{"compound": "ordered Hf₀.₅Ti₀.₅O₂", "space_group": "Pmmm", "system": "+4.5% shear deformation between [100] and [010]", "method": "DFT (PBE)", "remark": "doubtful", "CBM effective mass [m_0]": 1.02}
{"compound": "Ti₄PdPt₃Sn₄", "space_group": "P4̄3m", "system": "+4.5% shear deformation between [110] and [001]", "method": "r2SCAN meta-GGA", "CBM effective mass [m_0]": 1.30}
{"compound": "SnGeSi₁₀", "space_group": "Cm", "system": "-2% (100) biaxial strain", "method": "AM05", "remark": "doubtful: the gap is so narrow that the bands may be inverted", "CBM effective mass [m_0]": 0.31}
{"compound": "Ba₂LaNbO₆", "space_group": "C2/m", "system": "+2% biaxial strain parallel to (001), zero out-of-plane strain", "method": "RPBE", "CBM effective mass [m_0]": 0.79}
{"compound": "ordered In₀.₇₅Ga₀.₂₅Se₀.₇₅S₀.₂₅", "system": "two-dimensional crystal, both in-plane lattice constants changed by +0.75%", "method": "DFT-LDA", "CBM effective mass [m_0]": 0.19}
{"compound": "CuGaSiO₄", "space_group": "Cc", "system": "+1% (001) biaxial strain", "method": "DFT (PBE)", "CBM effective mass [m_0]": 1.44}
{"compound": "B₂PN", "space_group": "P4̄m2", "system": "-0.8% (001) biaxial strain", "method": "GFN1-xTB (tight binding)", "remark": "doubtful", "CBM effective mass [m_0]": 0.62}
{"compound": "CsBa₂AsCl₂", "space_group": "P6̄m2", "method": "DFT (PBEsol)", "CBM effective mass [m_0]": 0.31}
{"compound": "Cs2PbSnI6", "space_group": "P4/mmm", "method": "DFT (PBE)", "CBM effective mass [m_0]": 0.15}
{"compound": "CsPt₂Se₃", "space_group": "R3̄m", "method": "BLYP", "CBM effective mass [m_0]": 0.49}
{"compound": "In₃P₂As", "space_group": "Pmm2", "method": "r2SCAN meta-GGA", "CBM effective mass [m_0]": 0.05}
{"compound": "InSc₂BN₄", "space_group": "Cm", "system": "+0.75% (010) biaxial strain", "method": "r2SCAN meta-GGA", "CBM effective mass [m_0]": 0.21}
{"compound": "CsYHgSe₃", "space_group": "Cmcm", "system": "-1% (001) biaxial strain", "method": "DFT (PBEsol)", "CBM effective mass [m_0]": 0.21}
{"compound": "Sr2ZrSnO6", "space_group": "Pmm2", "system": "on the lattice of Ca2ZrSnO6", "method": "DFT (PBEsol)", "CBM effective mass [m_0]": 0.34}
{"compound": "Sb₃N₅", "space_group": "Cmcm", "method": "DFT (PBEsol)", "CBM effective mass [m_0]": 0.10}
{"compound": "chalcopyrite CuBS₂", "method": "DFT (PBEsol)", "CBM effective mass [m_0]": 0.44}
{"compound": "MgLaYO₄", "space_group": "I4mm", "system": "at 4 GPa", "method": "r2SCAN meta-GGA", "CBM effective mass [m_0]": 0.54}
{"compound": "BeBrCl", "space_group": "Ima2", "system": "uniaxial ε_[001] = +2%, ε_⊥ = 0", "method": "r²SCAN+D3(BJ)", "CBM effective mass [m_0]": 0.51}
{"compound": "α-GeS", "method": "revPBE", "CBM effective mass [m_0]": 0.26}
{"compound": "MoS₂", "system": "two-dimensional crystal, both in-plane lattice constants changed by +1.2%", "method": "non-SCC DFTB+LJ (tight binding)", "CBM effective mass [m_0]": 0.57}
{"compound": "ordered Hf₀.₅Zr₀.₂₅Ti₀.₂₅O₂", "space_group": "Pmm2", "system": "at 4.5 GPa", "method": "DFT (PBEsol)", "remark": "doubtful", "CBM effective mass [m_0]": 2.13}
{"compound": "ordered Hf₀.₅Zr₀.₅S₂", "system": "two-dimensional crystal", "method": "DFT (PBE)", "remark": "doubtful", "CBM effective mass [m_0]": 0.43}
{"compound": "InGa2AlO6", "space_group": "R3", "system": "-2.25% uniaxial strain along [1-100], other dimensions held", "method": "PBE+D3(BJ)", "CBM effective mass [m_0]": 0.27}
{"compound": "SrPbTi₂O₆", "space_group": "Amm2", "system": "-3% (001) biaxial strain", "method": "DFT (PBEsol)", "remark": "doubtful", "CBM effective mass [m_0]": 0.90}
{"compound": "ordered Ca₀.₅Sr₀.₅ZrO₃", "space_group": "P4/mmm", "method": "SCAN", "CBM effective mass [m_0]": 0.52}
{"compound": "ZrTi₂O₆", "space_group": "C2", "system": "+0.75% (100) biaxial strain", "method": "DFT (PBEsol)", "CBM effective mass [m_0]": 1.18}
{"compound": "MgZnO2", "space_group": "Pmc21", "system": "+1.6% uniaxial strain along [100]", "method": "r2SCAN meta-GGA", "CBM effective mass [m_0]": 0.30}
{"compound": "Li₃AsO₄", "space_group": "Pmn2₁", "system": "+1.5% biaxial strain parallel to (001), zero out-of-plane strain", "method": "r²SCAN+D4", "CBM effective mass [m_0]": 0.60}
{"compound": "HfZrSn2Se8", "system": "sheet, on the lattice of HfZrSn2S8", "method": "WC", "CBM effective mass [m_0]": 0.43}
{"compound": "SrPbSn₂O₆", "space_group": "I4̄2m", "method": "DFT (PBE)", "CBM effective mass [m_0]": 0.42}
{"compound": "thenardite (Na₂SO₄)", "system": "-1.5% (001) biaxial strain", "method": "DFT (PBEsol)", "CBM effective mass [m_0]": 0.52}
{"compound": "cubic perovskite YAlO₃", "method": "r2SCAN meta-GGA", "CBM effective mass [m_0]": 0.47}